First-principles data

α-quartz SiO2 [P3221], C incorporated on the Si sublattice neighboring interstitial Li (C(Si)–Li(i)), charge 0, spin 1/2, about C1 symmetry, nucleus: Li with 4 O at 1.70 to 2.26 Å, part of the defect, 2.87 Å from the atom with the most spin by HSE06 → ⁷Li principal hyperfine coupling constant of smallest magnitude 5.91 MHz, intermediate-magnitude principal value of the ⁷Li hyperfine tensor 6.27 MHz, largest-magnitude principal value of the ⁷Li hyperfine tensor 9.32 MHz
β-Ga2O3 [C2/m], Li on Ga's site next to a vacancy of O, charge +2, spin 1, on the Ga site with 4 O at a mean 1.84 Å and the O site with 3 Ga at a mean 1.91 Å, about Cs symmetry, nucleus: Li with 3 O at 1.76 to 1.84 Å, part of the defect, 1.84 Å from the atom with the most spin by HSE06 → ⁷Li principal hyperfine coupling constant of smallest magnitude -1.00 MHz, intermediate-magnitude principal value of the ⁷Li hyperfine tensor -5.77 MHz, largest-magnitude principal value of the ⁷Li hyperfine tensor -7.52 MHz
wurtzite ZnO [P63mc], Li on Zn's site next to Li on Zn's site, charge -1, spin 1/2, about C1 symmetry, nucleus: Li with 4 O at 1.92 to 2.04 Å, part of the defect, 2.04 Å from the atom with the most spin by HSE06 → ⁷Li principal hyperfine coupling constant of smallest magnitude 3.09 MHz, intermediate-magnitude principal value of the ⁷Li hyperfine tensor -5.07 MHz, largest-magnitude principal value of the ⁷Li hyperfine tensor -5.82 MHz